- wurtzite BeO [P63mc], As on O's site, charge -1, no free-carrier scattering, averaged over directions: r²SCAN + T-matrix and Boltzmann transport (remark: this method missed its lab check on dopants that give free carriers; the defect's scattering is probably a little low; the change in the bonds probably reaches beyond the atoms calculated) threshold defect concentration (10% decrease in lattice thermal conductivity κ_lat, 300 K) 4.7e+18 per cm³, threshold defect concentration (50% decrease in lattice thermal conductivity κ_lat, 300 K) 5.4e+19 per cm³
- monoclinic gallium(III) oxide, nitrogen-on-oxygen substitution, O site (CN = 3, 2 tetrahedral Ga neighbors), Q = +1, N off-site after relaxation, w/o free-carrier scattering, directional avg.: PBEsol (partly with r²SCAN force constants) + T-matrix and Boltzmann transport (remark: the same calculation in r2SCAN missed its lab check on dopants that give free carriers; the defect's scattering is probably a little low) threshold defect concentration (10% decrease in lattice thermal conductivity κ_lat, 300 K) 9.2e+19 per cm³
- indium gallium zinc oxide [R3m, No. 160], scandium-on-zinc substitution, ordered host, defect charge +1, carrier scattering of phonons omitted, direction-averaged: HSE06 (partly with r²SCAN force constants) + T-matrix and Boltzmann transport (remark: the same calculation in r2SCAN missed its lab check on dopants that give free carriers; the defect's scattering is probably a little low; the real, disordered material conducts heat much less well) threshold defect concentration (10% decrease in lattice thermal conductivity κ_lat, 300 K) 2.7e+20 per cm³
- diamond (carbon), substitutional silver impurity, charge-neutral, N↑ − N↓ = 3: HSE06 (partly with r²SCAN force constants) + T-matrix and Boltzmann transport (remark: the same calculation in r2SCAN missed its lab check; leaves out scattering by the defect's spin or reorientation; from a small supercell, whose images affect the defect strongly) threshold defect concentration (10% decrease in lattice thermal conductivity κ_lat, 300 K) 1.4e+18 per cm³, threshold defect concentration (50% decrease in lattice thermal conductivity κ_lat, 300 K) 2e+19 per cm³
- c-boron nitride, hafnium-on-boron substitution, charge state +1, free-carrier scattering neglected: HSE06 (partly with r²SCAN force constants) + T-matrix and Boltzmann transport (remark: the same calculation in r2SCAN missed its lab check on dopants that give free carriers; the defect's scattering is probably a little low; from a small supercell, whose images affect the defect strongly) threshold defect concentration (10% decrease in lattice thermal conductivity κ_lat, 300 K) 2.3e+18 per cm³, threshold defect concentration (50% decrease in lattice thermal conductivity κ_lat, 300 K) 3.5e+19 per cm³
- 3C-silicon carbide [F-43m, No. 216], zirconium-on-silicon substitution, zero net charge: HSE06 (partly with r²SCAN force constants) + T-matrix and Boltzmann transport (remark: the same calculation in r2SCAN missed its lab check; may not be converged in the phonon mesh; from a small supercell, whose images affect the defect strongly) threshold defect concentration (10% decrease in lattice thermal conductivity κ_lat, 300 K) 1.6e+18 per cm³, threshold defect concentration (50% decrease in lattice thermal conductivity κ_lat, 300 K) 4.9e+19 per cm³
- rock-salt magnesium oxide, Mg vacancy, charge state -2, free-carrier scattering neglected: HSE06 (partly with r²SCAN force constants) + T-matrix and Boltzmann transport (remark: the same calculation in r2SCAN missed its lab check on dopants that give free carriers; the defect's scattering is probably a little low; the change in the bonds probably reaches beyond the atoms calculated; a lower structure may have been missed; this charge state may not be the stable one) threshold defect concentration (10% decrease in lattice thermal conductivity κ_lat, 300 K) 3.5e+19 per cm³, threshold defect concentration (50% decrease in lattice thermal conductivity κ_lat, 300 K) 5.6e+20 per cm³
- wurtzite aluminum nitride [P63mc, No. 186], rhenium-on-aluminum substitution, charge state 0, orientational average: r²SCAN + T-matrix and Boltzmann transport (remark: this method missed its lab check) threshold defect concentration (10% decrease in lattice thermal conductivity κ_lat, 300 K) 1.2e+18 per cm³, threshold defect concentration (50% decrease in lattice thermal conductivity κ_lat, 300 K) 2.8e+19 per cm³
- diamond-cubic Ge [Fd-3m], P on Ge's site, charge +1, no free-carrier scattering: r²SCAN + T-matrix and Boltzmann transport (remark: this method missed its lab check on dopants that give free carriers) threshold defect concentration (10% decrease in lattice thermal conductivity κ_lat, 300 K) 7.9e+19 per cm³
- zinc-blende Ge0.5Si0.5, tungsten interstitial, ordered structure, neutral charge state: PBEsol (partly with r²SCAN force constants) + T-matrix and Boltzmann transport (remark: the same calculation in r2SCAN missed its lab check; from a small supercell, whose images affect the defect strongly; the real, disordered material conducts heat much less well; the force constants are rough) threshold defect concentration (10% decrease in lattice thermal conductivity κ_lat, 300 K) 1.7e+18 per cm³, threshold defect concentration (50% decrease in lattice thermal conductivity κ_lat, 300 K) 2.5e+19 per cm³
- zinc-blende gallium antimonide [F-43m, No. 216], phosphorus-on-antimony substitution, zero net charge: r²SCAN + T-matrix and Boltzmann transport (remark: this method missed its lab check) threshold defect concentration (10% decrease in lattice thermal conductivity κ_lat, 300 K) 2.5e+19 per cm³, threshold defect concentration (50% decrease in lattice thermal conductivity κ_lat, 300 K) 3.2e+20 per cm³
- cubic indium arsenide [F-43m, No. 216], phosphorus-on-arsenic substitution, zero net charge: r²SCAN + T-matrix and Boltzmann transport (remark: this method missed its lab check; the host's gap nearly or wholly closes in this functional) threshold defect concentration (10% decrease in lattice thermal conductivity κ_lat, 300 K) 1.1e+20 per cm³
- diamond cubic Si [Fd-3m], Bi on Si's site, charge +1, no free-carrier scattering: PBEsol (partly with r²SCAN force constants) + T-matrix and Boltzmann transport (remark: the same calculation in r2SCAN missed its lab check on dopants that give free carriers; from a small supercell, whose images affect the defect strongly) threshold defect concentration (10% decrease in lattice thermal conductivity κ_lat, 300 K) 1.3e+18 per cm³, threshold defect concentration (50% decrease in lattice thermal conductivity κ_lat, 300 K) 5e+19 per cm³
- beta-Si3N4 [P63/m], Zr on Si's site, neutral, averaged over directions: PBEsol (partly with r²SCAN force constants) + T-matrix and Boltzmann transport (remark: the same calculation in r2SCAN missed its lab check; may not be converged in the phonon mesh; this method makes the pure crystal's conductivity far too high; a defect's relative effect may be much too large) threshold defect concentration (10% decrease in lattice thermal conductivity κ_lat, 300 K) 2.6e+18 per cm³, threshold defect concentration (50% decrease in lattice thermal conductivity κ_lat, 300 K) 4.1e+19 per cm³
- cubic boron phosphide, arsenic interstitial, charge state -1, free-carrier scattering neglected: r²SCAN + T-matrix and Boltzmann transport (remark: this method missed its lab check on dopants that give free carriers) threshold defect concentration (10% decrease in lattice thermal conductivity κ_lat, 300 K) 9.2e+17 per cm³, threshold defect concentration (50% decrease in lattice thermal conductivity κ_lat, 300 K) 2e+19 per cm³
- bixbyite indium(III) oxide [Ia-3, No. 206], zinc interstitial, charge state +2, free-carrier scattering neglected: r²SCAN + T-matrix and Boltzmann transport (remark: this method missed its lab check on dopants that give free carriers; the defect's scattering is probably a little low) threshold defect concentration (10% decrease in lattice thermal conductivity κ_lat, 300 K) 1.4e+19 per cm³, threshold defect concentration (50% decrease in lattice thermal conductivity κ_lat, 300 K) 2.8e+20 per cm³